Calculated properties

DD-RSH-CAM run on zinc-blende ZnS (F-43m), O on S's site finished: single stable charge state of the dopant = 0.00 e
r²SCAN run on Mo (molybdenum) (Im3̄m), ordered alloy with Nb substituting for 1 of 16 Mo atoms, neutral Mo₁₅Nb supercell, space group Pm-3m, uniaxial tension along [100], transverse stresses relaxed finished: [010] lateral strain at a longitudinal tensile strain of 15% = -4.1 %, [010] lateral strain at a longitudinal tensile strain of 17.5% = -5.0 %
harmonic transition-state theory on rev-vdW-DF2 run on the reaction (CH3)3CNH2* → CH3C(CH2)(CH3)NH2* + H* on Ru(0001) precovered with 11.8 F per nm², 1.02 nm² cell (remark: this method missed its lab check on clean surfaces' barriers; the barrier may be too high, as the path starts above the reactants' lowest state; may be too fast, as any rise to the separated fragments isn't counted) finished: log10 kf(200 °C) in s⁻¹ = -0.8, log10 kf(300 °C) in s⁻¹ = 1.4, log10 kf(400 °C) in s⁻¹ = 2.9
ωB97X-D3(BJ) run on transition state of the gas-phase protolysis InCp + CH3C(O)OH → In(CH3C(O)O) + CpH, singlet PES finished: imaginary frequency ν‡ (absolute value) = 1456 cm^-1, net charge of the first reactant fragment from Hirshfeld population analysis = 0.17 e
r²SCAN ΔSCF on r²SCAN+rVV10 geometries run on hydroxylated anatase TiO₂(001) surface (4.7 terminal OH/nm²), Cl atom (bonded to Mo) of intact adsorbed MoO2Cl2, surface coverage 0.78 nm⁻² (remark: not checked against measurements; the real surface's full reconstruction is left out) finished: Cl 2p3/2 core-electron binding energy shift (ΔCEBE) relative to Cl bound to Mo in an isolated MoO₂Cl₂ molecule = -1.59 eV, initial-state component of the Cl 2p3/2 binding energy shift with respect to Cl bound to Mo in gaseous MoO₂Cl₂ = -0.20 eV, Cl 2p3/2 BE shift due to final-state effects, referenced to Cl bound to Mo in MoO₂Cl₂ vapor = -1.39 eV
RPBE//r²SCAN+rVV10 run on periodic bulk crystal of CuCl (F-43m), etch reaction CuCl(s) + pyridine(g) → CuCl(py)(g) (py = pyridine) (remark: only r2SCAN+rVV10 has a lab check's verdict) finished: net reaction energy per atom removed = -0.43 eV
r²SCAN-D4/SMD//B3LYP-D4 with 12 explicit outer waters run on [Bi(C₂O₄)(H₂O)₆]⁺(aq) + C₂O₄²⁻(aq) ⇌ [Bi(C₂O₄)₂(H₂O)₄]⁻(aq) + 2 H₂O, ligand, in any protonation state: oxalate (remark: the same calculation in ωB97M-V/SMD missed its lab check; the method's mean absolute error on like measurements is 2.9 log units) finished: binding constant expressed as log10 K at 25 °C = 4.5
RPBE//r²SCAN+rVV10 run on SnF₄(001) slab, reaction Sn* + 4 F* + 2 SiI4(g) → Sn vacancy + SnF2I2(g) + 2 SiFI3(g) at a top Sn atom (originally bonded to 6 F), in-plane supercell area: 1.65 nm2 (remark: r2SCAN+rVV10 missed its lab check on which materials etch) finished: net reaction energy per atom removed = -0.85 eV
r²SCAN+rVV10 on rev-vdW-DF2 geometries run on bare tetragonal SrTiO3(001), SrO-ended, ordered monolayer of the phosphonic acid C6H7O3P (R-PO(OH)2 → RPO3H* + H*, R = phenyl, H* on a surface anion), 2.2 molecules per square nanometre, with 2 in the computational cell (remark: this kind of calculation missed its lab check; such changes were mostly too negative; protons moved, so the layer isn't quite the equation's product; includes a rearrangement of the surface) finished: ΔWF upon coating (vacuum-level offset, band bending not included) = 2.14 eV
HSE run on wurtzite GaN (P63mc), Fe on Ga's site next to Sn on Ga's site, charge 0, spin 2, about Cs symmetry, nucleus: Sn with 4 N at 2.00 to 2.07 Å, part of the defect, 3.25 Å from the atom with the most spin (remark: the isotropic part lacks core polarization) finished: smallest-magnitude ¹¹⁹Sn A-tensor principal component = 7.40 MHz, intermediate-magnitude principal component of the tin-119 hyperfine interaction = 9.76 MHz, principal ¹¹⁹Sn hyperfine coupling constant of largest magnitude = 10.0 MHz
GGA-PBEsol run on (101) surface of low cristobalite (SiO₂) carrying 2.4 Me3SiO and 2.4 OH groups per nm², band of the Si-O stretch of OH bonded to Si (one mode per cell) at the reacting site after the step O-H* + HfCl4 → O-HfCl3* + HCl, slab model with a cell area of 1.6 nm² (remark: not checked against measurements; one of several forms of this termination; the product may have lower forms; rough, from few k-points) finished: in-plane IR intensity per cell (x + y) = 55 km/mol
TASK run on dangling Si bond with mixed Si2O back-bonding and added S, near the interface of HfO₂/SiO₂ on Si(001), 0.6 Å beneath the top (001) surface of Si in contact with SiO₂, interface 1 (remark: one site in one model; shallow levels aren't counted; a lower structure may be missing; the passivant also bonds to other atoms; its rebonding leaves an atom further out short of a bond) finished: stable charge state q for EF = EV (Si) = 0.00 e, charge state of lowest formation energy at the Si conduction band minimum = -1 e
r²SCAN on HSE06 geometries run on wurtzite AlN (P63mc), Si on Al's site next to a vacancy of Al, charge -1, spin 1/2, about C1 symmetry, nucleus: N with 4 Al at 1.89 to 1.90 Å, 2.9 Å from the atom with the most spin finished: ¹⁴N NQCC = 0.07 MHz, net unpaired spin inside the atomic Voronoi polyhedron = 0.035 electrons
ωB97M-V//ωB97X-D3(BJ) run on gas-phase ion-pair formation e⁻ + TiCl3(dmp) → TiCl3⁻ + dmp⁺ (rearranged) + e⁻, dmp: 3-dimethylaminopropyl (remark: not checked against measurements) finished: thermodynamic energy threshold E_thr at 0 K = 5.40 eV
HSE run on H_i near the SiO₂/Si₀.₅Ge₀.₅(001) interface, Si₀.₅Ge₀.₅ strained to Si, 8.6 Å into Si₀.₅Ge₀.₅ from interface 1, bonded to 1 Ge + 1 Si at charge +1 and to 1 Si at charge -1 (remark: one site in one model; a metastable level; includes a wider rearrangement of the stack; this method missed its lab check) finished: ε_vert(+1→0) − E_VBM(Si₀.₅Ge₀.₅) = 0.66 eV, lattice relaxation energy following the vertical +1 → 0 transition = 0.10 eV, ε_vert(0→+1) − E_VBM(Si₀.₅Ge₀.₅) = 0.47 eV, lattice relaxation energy following the vertical 0 → +1 transition = 0.09 eV, mass-weighted displacement ΔQ between charge states +1 and 0 = 1.8 amu^½ Å
PBE0-D3(BJ)/SMD//B3LYP-D4 run on aqueous-phase Si-H cleavage reaction between HF and the Si(SiH₃)₃-H cluster representing silicon, cluster-continuum, 1 added explicit waters, etchant at 1 M, direct pathway without adduct intermediate (remark: this method missed its lab check) finished: ΔG‡ at 25 °C (maximum rise in G from the reactants or any prior minimum) = 150.2 kJ mol⁻¹, log10 of the pseudo-first-order Eyring rate constant per bond in s⁻¹ at 25 °C and 1 mol/L etchant = -13.5
LDA run on TiO₂ in the rutile structure with Ti partially replaced by Lu and Ta (1 and 1, respectively, in 16 formula units), lowest-energy ordering found, stress-free Cm structure, ideal rutile setting with a ≤ b, clamped single-domain response at 0 K (remark: the same calculation in r2SCAN+rVV10 missed its lab check; the rutile cell can't hold a distortion that may lower it; functionals disagree on how polar it is; the cell is polar, so this may be a frozen ferroelectric's response; undoped rutile TiO2 comes out much too soft) finished: average static permittivity ⟨εs⟩ = 570, static dielectric constant ε0 in the a direction = 271, static permittivity in the b direction = 271, static relative permittivity along the c axis = 1180
rev-vdW-DF2 run on CH₂CH₂OH adsorbed on the Rh(111) surface with 1.9 preadsorbed Cp ligands per nm², periodic surface cell of 1.57 square nanometres (remark: this method missed its lab check on clean surfaces; the clean surface's cell may differ in width) finished: ΔE_ads relative to the clean surface (positive = weaker adsorption) = 0.14 eV
r²SCAN run on amorphous In-Ga-Zn-O (In:Ga:Zn = 1:2:1), O atom (bonded to 2 In and 2 Zn; 3.00 Å from the defect) at interstitial H (charge +1; as a hydroxyl; nearest metals Ga at 2.5 Å, Zn at 2.5 Å, Zn at 2.6 Å, In at 2.8 Å and Ga at 3.0 Å) (remark: not checked against measurements; a learned potential made the glass; without the cell's charged background, about 0.2 eV higher per unit of positive charge; with the core hole its sign may differ) finished: initial-state O 1s core-level binding energy shift relative to the O average in the defect-free film = 0.41 eV, O 1s binding energy shift in the initial-state approximation, relative to the same atom without the defect = 0.05 eV
CCSD(T)//ωB97X-D3(BJ) run on gas-phase dissociative electron attachment e⁻ + SnMe3Et → SnMe2Et⁻ + CH3 (remark: not checked against measurements) finished: thermodynamic energy threshold E_thr at 0 K = 1.35 eV
HSE run on sapphire (alumina), Al-site Ge adjacent to Al-site Hf, +1 charge state, S = 1/2, symmetry close to C3 (remark: this charge is never the stable one) finished: total aluminum spin population = 0.02 electrons, total germanium spin population = 0.40 electrons, total hafnium spin population = 0.02 electrons, total oxygen spin population = 0.56 electrons
r²SCAN+rVV10 run on a shorted capacitor of polar (Pca21) ZrO2 (001) between IrAl(110) electrodes, 8 cation planes thick, CsCl-type IrAl strained to fit the film, abrupt single-domain model, polarization counted from cubic fluorite, polarized from bottom to top, with one O moved from the film's outermost layer into the electrode at the top interface, one per 80 Å², neutral cell (remark: this method missed its lab check) finished: energy to remove that O from the film and insert it into the electrode = 3.44 eV
r²SCAN+rVV10 run on β-Si₃N₄(101̄0) (4.5 NH₂/nm², 4.5 NH/nm²), Cl atom (bonded to B; accepting 2 H bonds from N; one of 3 alike) of intact adsorbed BCl3, surface coverage 0.76 nm⁻² finished: r(Cl-B) = 1.87 Å, shortest H-bond length H···A (accepted from N) = 2.43 Å, height relative to the topmost heavy atom of the surface before adsorption = 0.9 Å
PBEsol ΔSCF on r²SCAN+rVV10 geometries run on hydroxyl-covered monoclinic HfO₂(001) with a bridging OH density of 7.6 × 10¹⁴ cm⁻², C atom (in C5HF6O2; bonded to 3 F and C; one of 2 alike) of reacted hexafluoroacetylacetone (enol) (split into C5HF6O2 (on Hf) and H (on O)), surface coverage 0.95 nm⁻² (remark: not checked against measurements; other products may be lower) finished: ΔBE(C 1s) relative to the C bonded to 3 F and C in gaseous hfacH, average of 2 such atoms = -1.64 eV
r²SCAN run on α-quartz germanium dioxide, Gaᵢ migration, path: the lowest for long-range travel along one line, charge +3 (remark: a rival form or path lies close; not checked against measurements) finished: migration volume (positive if pressure raises the barrier) = -1.2 Å^3, rate of change of the diffusion barrier with equibiaxial tensile strain in the (001) plane = -4 meV/%, min. dE_m/dε over orientations (uniaxial stress ∥ [100], tensile ε > 0) = -13 meV/%, upper limit over orientations of the slope of hopping barrier versus tensile strain, uniaxial loading along [100] = 22 meV/%
ωB97M-V/SMD//B3LYP-D4 run on intermediate in the aqueous cleavage of the Si-B bond of SiH2(OH)-BH3⁻ (a cluster model of boron-doped silicon) by OH⁻ with N(CH3)4⁺, 3 further explicit waters, etchant at 1 mol/L, its parts already together, direct path with no adduct; at this point: with the bond whole finished: Wiberg bond order (WBO) of the silicon–boron bond to the leaving group = 0.26, intrinsic atomic orbital (IAO) charge on the Si center = 1.24 e, IAO charge q(B) of the leaving atom = -0.36 e
r²SCAN+rVV10 run on polar Pca2_1 ZrO₂(001) slab between the O faces of two IrO₂(100) electrodes shorted together, 8 cation planes thick, rutile IrO2 strained to fit the film, single domain, polarization counted from cubic fluorite, polarized from bottom to top, with one O moved from the film's outermost layer into the electrode at the top interface, one per 80 Å², neutral cell (remark: not checked against measurements; an electrode reconstructed; the film didn't stay uniform, so its phase and any polarization are only the starting ones) finished: defect-induced change in total Bader electron population of the bottom electrode's host atoms = 0.11, number of electrons donated by the defect to the top electrode's own atoms (Bader analysis) = 0.34, q_Bader of the moved O = -0.40 e, depth of the relocated O measured from the electrode's first metal plane into the electrode = 1.29 Å
r²SCAN+rVV10 run on wurtzite Al₀.₆₇Sc₀.₃₃N(0001) film sandwiched between two Mo(110) electrodes under short-circuit boundary conditions, 8 cation planes thick, ordered alloy with zigzag chains of the rarer cation, bcc Mo strained to fit the film, abrupt single-domain model, with Pt in place of the metal of the electrode's first plane at its top interface, polarized away from the top interface (remark: not checked against measurements) finished: average out-of-plane polar cation–anion displacement in the bulk = 0.50 Å
PBE0-D3(BJ)/SMD//B3LYP-D4 run on HCl + Hf(OH)₃(OHfF₂(OH)) → HfF₂Cl(OH) + Hf(OH)₄ (in water), solutes in molecular (undissociated) form, 1 M in pure water, implicit solvation only (remark: checked against only a few measurements) finished: ΔrG(25 °C) = -18.8 kJ mol⁻¹
HSE06 on r²SCAN geometries run on amorphous In-Zn-O with In:Zn = 1:2, Zn atom (bonded to 4 O; 2.48 Å from the defect) at interstitial H (charge -1; as a hydroxyl; nearest metals Zn at 2.2 Å, Zn at 2.4 Å, Zn at 2.5 Å, Zn at 2.5 Å and Zn at 2.6 Å) (remark: such values missed their lab check; a learned potential made the glass; it may ionize in a larger cell; metals trap two of the electrons, and in HSE06 such forms are almost never as stable as charge +1; includes a lasting rearrangement of the glass) finished: QCC C_Q for Zn-67 = -24.5 MHz
r²SCAN run on a Ga dangling bond (backed by two As and one O) near the interface of Al2O3 on cation-terminated In0.5Ga0.5As(001), 0.5 Å into the In0.5Ga0.5As from interface 1, the upper cation-terminated (001) face of In0.5Ga0.5As against Al2O3, total charge 0, reaction: among the atoms of Ga• + HCl, a step that breaks As-In, In-O, O-Al and Cl-H and forms In-O, In-Cl, Ga-H and Al-O (remark: one path at one site in one model; a more direct path may be much lower; an end point may not be fully relaxed; not checked against measurements) finished: transition-state energy relative to the isolated neutral dangling bond and gas-phase HCl = 0.05 eV
HSE run on Zr_Si substitutional defect near the interface of Hf₀.₅Zr₀.₅O₂(100) in its orthorhombic phase on amorphous SiO₂, d = 1.1 Å from interface 1 into a-SiO₂, local coordination 4 × O (remark: one site in one model) finished: total spin magnetization in charge state +1 = 1 μ_B, d_min of the Zr atom (bond to O, q = +1) = 1.804 Å, intrinsic atomic orbital (IAO) partial charge of Zr in charge state +1 = 1.66 e, maximum on-site spin moment from Hirshfeld partitioning, on O, charge state +1 = 0.69 μ_B